Computed values

Cu4MnNiGe2S8 (Amm2) by optPBE-vdW (remark: doubtful: it includes the strain energy of another functional's geometry) => ΔE_mix vs. I-42m Cu₂MnGeS₄ and I-42m Cu₂NiGeS₄ -1.116 meV/atom